{"formula": "Cu11In9", "sg": "#10", "xc": "BLYP", "density of states within about 0.4 eV of the Fermi level [states/eV per atom]": 0.258}
{"formula": "ZrTaSe2Te2", "sg": "#164", "case": "substitutional Nb on the Ta site, 8.33% Nb-doped", "xc": "v2-sregTM", "remark": "doubtful: the cells may differ in a second way, such as a distortion that only some of them made, so their differences needn't come from the stated change", "density of states within about 0.4 eV of the Fermi level [states/eV per atom]": 0.392}
{"formula": "Heusler ScAg2In", "case": "neutral Ag-site vacancy, periodic cell with 64 atoms", "xc": "DFT-r2SCAN", "remark": "doubtful", "density of states within about 0.4 eV of the Fermi level [states/eV per atom]": 0.438}
{"formula": "Zr3AlN", "sg": "#63", "xc": "DFT (LDA)", "density of states within about 0.4 eV of the Fermi level [states/eV per atom]": 0.636}
{"formula": "Ni2B", "sg": "I4/mcm", "xc": "SCAN", "density of states within about 0.4 eV of the Fermi level [states/eV per atom]": 0.606}
{"formula": "BaMg6Sn2", "sg": "#123", "case": "neutral Sn-site vacancy, periodic cell with 36 atoms", "xc": "DFT-PBEsol", "density of states within about 0.4 eV of the Fermi level [states/eV per atom]": 0.365}
{"formula": "ordered Ge0.125Si0.875", "sg": "#12", "xc": "r2SCAN-L", "density of states within about 0.4 eV of the Fermi level [states/eV per atom]": 0.461}
{"formula": "YScPd2", "sg": "#225", "xc": "DFT-HSE06", "density of states within about 0.4 eV of the Fermi level [states/eV per atom]": 0.514}
{"formula": "Ti4VC2N3", "sg": "#160", "xc": "optB88-vdW", "density of states within about 0.4 eV of the Fermi level [states/eV per atom]": 0.410}
{"formula": "Cu10Sn3", "sg": "P63/m", "case": "Au substituting for Cu (site 1 of 4), 1 in 20", "xc": "WC", "density of states within about 0.4 eV of the Fermi level [states/eV per atom]": 0.228}
{"formula": "Pt7Cu4", "sg": "#2", "case": "neutral Cu-site vacancy (site 1 of 2), periodic cell with 33 atoms", "xc": "DFT-r2SCAN", "density of states within about 0.4 eV of the Fermi level [states/eV per atom]": 0.879}
{"formula": "Ca2Pt7CuP3", "sg": "#119", "case": "neutral Ca-site vacancy, periodic cell with 26 atoms", "xc": "DFT (LDA)", "density of states within about 0.4 eV of the Fermi level [states/eV per atom]": 0.482}
{"formula": "full-Heusler TiNi2Sn", "case": "substitutional Sb on the Sn site, on 1 of 8 sublattice sites", "xc": "HISS", "density of states within about 0.4 eV of the Fermi level [states/eV per atom]": 0.325}
{"formula": "Hf2Cr3Mn", "sg": "#166", "case": "substitutional Zr on the Hf site, on 1 of 8 sublattice sites", "xc": "DFT-PBEsol", "density of states within about 0.4 eV of the Fermi level [states/eV per atom]": 0.849}
{"formula": "Pd3In", "sg": "#221", "xc": "HISS", "density of states within about 0.4 eV of the Fermi level [states/eV per atom]": 0.412}
{"formula": "KAu3Sn3", "sg": "#59", "xc": "optB86b-vdW", "density of states within about 0.4 eV of the Fermi level [states/eV per atom]": 0.338}